{"formula": "HfO2", "sg": "Pca21, orthorhombic", "case": "biaxially strained by +2% in the (100) plane", "xc": "PET-OMAD-S (machine-learned potential)", "total energy per atom referenced to zero strain [meV/atom]": 11.94, "average in-plane stress (tensile positive) [GPa]": 8.827}
{"formula": "SrCa2As2", "sg": "P-3m1, trigonal", "case": "+2.4% biaxial (0001) strain at constant perpendicular cell length", "xc": "PET-OMat-S (machine-learned potential)", "total energy per atom referenced to zero strain [meV/atom]": 10.30, "average in-plane stress (tensile positive) [GPa]": 2.105}
{"formula": "TiRh7", "sg": "Fm-3m, cubic", "case": "biaxially strained by +1% in the (001) plane", "xc": "PET-MAD-S 1.6 (machine-learned potential)", "total energy per atom referenced to zero strain [meV/atom]": 2.970, "average in-plane stress (tensile positive) [GPa]": 3.442}
{"formula": "rutile TiO2", "sg": "P42/mnm", "case": "+1.8% shear strain between [110] and [001]", "xc": "DFT (LDA)", "total energy per atom referenced to zero strain [meV/atom]": 1.295, "τ [GPa]": 2.289}
{"formula": "SrPdAg4", "sg": "P-6m2, hexagonal", "case": "-3% biaxial (10-10) strain at constant perpendicular cell length", "xc": "PET-OMAD-S (machine-learned potential)", "total energy per atom referenced to zero strain [meV/atom]": 25.43, "average in-plane stress (tensile positive) [GPa]": -7.356}
{"formula": "Cd2Ge2AsP3", "sg": "C2, monoclinic", "case": "+1% [100] uniaxial strain", "xc": "PET-OMat-S (machine-learned potential)", "total energy per atom referenced to zero strain [meV/atom]": 0.513, "uniaxial tensile stress (negative in compression) [GPa]": 0.694}
{"formula": "L12 Pt3Ni", "sg": "Pm-3m", "case": "+4.5% shear strain between [110] and [001]", "xc": "MACE-MPA-0 (machine-learned potential)", "total energy per atom referenced to zero strain [meV/atom]": 8.800, "τ [GPa]": 4.284}
{"formula": "Ca4N2ClI", "sg": "P-6m2, hexagonal", "case": "-3% [11-20] uniaxial strain", "xc": "DFT (LDA)", "total energy per atom referenced to zero strain [meV/atom]": 7.376, "uniaxial tensile stress (negative in compression) [GPa]": -4.115}
{"formula": "ScInSe2", "sg": "P63/mmc, hexagonal", "case": "+2% biaxial (0001) strain at constant perpendicular cell length", "xc": "PET-OMat-S (machine-learned potential)", "total energy per atom referenced to zero strain [meV/atom]": 5.894, "average in-plane stress (tensile positive) [GPa]": 1.748}
{"formula": "A15 Ti3Pt", "case": "+2% biaxial (111) strain at constant perpendicular cell length", "xc": "PET-OMAD-S (machine-learned potential)", "total energy per atom referenced to zero strain [meV/atom]": 12.85, "average in-plane stress (tensile positive) [GPa]": 6.410}
{"formula": "Cu6SnWSe4S4", "sg": "Imm2", "case": "+2.4% biaxial strain in the (010) plane, other dimensions held", "xc": "PET-OMat-S (machine-learned potential)", "total energy per atom referenced to zero strain [meV/atom]": 8.793, "average in-plane stress (tensile positive) [GPa]": 2.596}
{"formula": "CoCuIn3", "sg": "P3m1, trigonal", "case": "biaxially strained by +1% in the (11-20) plane", "xc": "SevenNet-0 (machine-learned potential)", "total energy per atom referenced to zero strain [meV/atom]": 1.116, "average in-plane stress (tensile positive) [GPa]": 0.927}
{"formula": "rutile-type ZrO2", "case": "biaxially strained by +2% in the (001) plane", "xc": "PET-MAD-S 1.6 (machine-learned potential)", "total energy per atom referenced to zero strain [meV/atom]": 10.30, "average in-plane stress (tensile positive) [GPa]": 6.229}
{"formula": "BaMgAsBr", "sg": "P4/nmm, tetragonal", "case": "biaxially strained by +2% in the (110) plane", "xc": "DFT (LDA)", "total energy per atom referenced to zero strain [meV/atom]": 5.067, "average in-plane stress (tensile positive) [GPa]": 1.455}
{"formula": "ZnAl2SeTe3", "sg": "P1, triclinic", "case": "-0.75% [001] uniaxial strain", "xc": "DFT (PBEsol)", "total energy per atom referenced to zero strain [meV/atom]": 0.275, "uniaxial tensile stress (negative in compression) [GPa]": -0.415}
{"formula": "MgLa2GeO6", "sg": "R-3", "case": "+2% uniaxial strain along [11-20]", "xc": "DFT (r2SCAN)", "total energy per atom referenced to zero strain [meV/atom]": 3.511, "uniaxial tensile stress (negative in compression) [GPa]": 4.853}